Crystal & Symmetry & System & Theory & Result \\
\hline
Ta$_{4}$CuGa & I422, #97 & Co-on-Cu substitution (Co$_{Cu}$), substituted fraction x = 1/4 & r²SCAN-L & mean density of states in a window of roughly ±0.4 eV centred on E$_{F}$ 0.760 states/eV per atom \\
Fe$_{6}$CoGe & R$\bar{3}$m, #166 & neutral Co vacancy (V$_{Co}$), 32-atom host supercell & PBEsol & mean density of states in a window of roughly ±0.4 eV centred on E$_{F}$ 0.853 states/eV per atom; DOS spin polarization near E$_{F}$ -22.47 %; total spin moment per cell 58.14 μB; max. atomic spin moment m$_{s}$ 2.497 μB \\
LaAu$_{10}$Ag$_{2}$ & P$\bar{1}$, #2 & neutral H at an interstitial site (H$_{i}$), 26-atom host supercell & WC & mean density of states in a window of roughly ±0.4 eV centred on E$_{F}$ 0.301 states/eV per atom \\
BaCuSi & P2$_{1}$3, #198 & - & r²SCAN+D3(BJ)-ATM & mean density of states in a window of roughly ±0.4 eV centred on E$_{F}$ 0.535 states/eV per atom \\
GeSi$_{12}$C & R3m, #160 & Ga-on-Ge substitution (Ga$_{Ge}$), substituted fraction x = 1/4 & GFN1-xTB (tight binding) & mean density of states in a window of roughly ±0.4 eV centred on E$_{F}$ 0.129 states/eV per atom \\
Ba3ScNb2O9 & P-3m1 & Cs substituting for Ba (site 2 of 2), 1 in 6 & HSEsol & mean density of states in a window of roughly ±0.4 eV centred on E$_{F}$ 0.150 states/eV per atom \\
Sc$_{4}$Ti$_{4}$Si$_{3}$Ge & I4mm, #107 & - & r²SCAN & mean density of states in a window of roughly ±0.4 eV centred on E$_{F}$ 0.799 states/eV per atom; energy of mixing ΔE$_{mix}$ (reference states: ScTiSi and ScTiGe, both in space group P4/nmm) -0.129 meV/atom \\
La$_{7}$Ni$_{16}$ & Fmm2, #42 & - & PBEsol & mean density of states in a window of roughly ±0.4 eV centred on E$_{F}$ 0.637 states/eV per atom \\
Ti2PtNiAl2 & P-6m2 & neutral Al-on-Pt antisite, 36-atom cell & r²SCAN & mean density of states in a window of roughly ±0.4 eV centred on E$_{F}$ 0.731 states/eV per atom \\
Ta$_{3}$Nb$_{2}$C$_{2}$N$_{3}$ & P3m1, #156 & Zr-on-Ta substitution (Zr$_{Ta}$) (site 1 of 3), substituted fraction x = 1/12 & HSE06 & mean density of states in a window of roughly ±0.4 eV centred on E$_{F}$ 0.355 states/eV per atom \\
MoSiC2 & P1 & neutral Si-on-Mo antisite (site 1 of 3), 24-atom cell & HSE06 & mean density of states in a window of roughly ±0.4 eV centred on E$_{F}$ 0.180 states/eV per atom \\
SrLa$_{2}$Bi$_{9}$ & P4/mmm, #123 & - & r²SCAN+SOC & mean density of states in a window of roughly ±0.4 eV centred on E$_{F}$ 0.600 states/eV per atom \\
YScInAl & P4mm, #99 & neutral Sc vacancy (V$_{Sc}$), 32-atom host supercell & PBEsol & mean density of states in a window of roughly ±0.4 eV centred on E$_{F}$ 0.607 states/eV per atom \\
La$_{2}$NTe & Cccm, #66 & - & LDA & mean density of states in a window of roughly ±0.4 eV centred on E$_{F}$ 0.520 states/eV per atom \\
Ti$_{4}$Mo$_{3}$ & C2/m, #12 & - & r²SCAN-L & mean density of states in a window of roughly ±0.4 eV centred on E$_{F}$ 1.482 states/eV per atom \\
Mg$_{5}$Y & R32, #155 & neutral Mg vacancy (V$_{Mg}$) (next to 10 Mg and 2 Y), 24-atom host supercell & r²SCAN & mean density of states in a window of roughly ±0.4 eV centred on E$_{F}$ 0.587 states/eV per atom \\
GeIn2Te4 & C2/m & - & r²SCAN+rVV10 & mean density of states in a window of roughly ±0.4 eV centred on E$_{F}$ 0.255 states/eV per atom \\
Sc$_{4}$S$_{3}$ & Cmmm, #65 & Se-on-S substitution (Se$_{S}$) (site 1 of 2), substituted fraction x = 1/12 & PBEsol & mean density of states in a window of roughly ±0.4 eV centred on E$_{F}$ 0.532 states/eV per atom \\
SnTiNb$_{2}$S$_{8}$ & - & neutral S vacancy (V$_{S}$) (site 7 of 8) in a sheet, 36-atom host supercell & HSE06 & mean density of states in a window of roughly ±0.4 eV centred on E$_{F}$ 0.164 states/eV per atom \\
cubic perovskite SrFeO$_{3}$ & Pm$\bar{3}$m, #221 & neutral Fe-on-Sr antisite (Fe$_{Sr}$), 35-atom host supercell & PBEsol & mean density of states in a window of roughly ±0.4 eV centred on E$_{F}$ 0.336 states/eV per atom; DOS spin polarization near E$_{F}$ -45.09 %; total spin moment per cell 27.69 μB; max. atomic spin moment m$_{s}$ 3.651 μB \\
NbS & P-3m1 & Pb substituting for Nb, 1 in 18 & r²SCAN & mean density of states in a window of roughly ±0.4 eV centred on E$_{F}$ 0.556 states/eV per atom \\
moncheite (PtTe$_{2}$) & - & - & HSE06 & mean density of states in a window of roughly ±0.4 eV centred on E$_{F}$ 0.286 states/eV per atom \\
RhAg$_{7}$ & Fm$\bar{3}$m, #225 & - & rev-vdW-DF2 & mean density of states in a window of roughly ±0.4 eV centred on E$_{F}$ 0.453 states/eV per atom \\
Rh$_{2}$PtIn & P4/mmm, #123 & neutral Pt-on-Rh antisite (Pt$_{Rh}$), 32-atom host supercell & r²SCAN & mean density of states in a window of roughly ±0.4 eV centred on E$_{F}$ 0.823 states/eV per atom \\